SnSi2Ge3 (I-4m2, tetragonal) by GGA-PBE -> cell volume per atom 24.3 Å^3/atom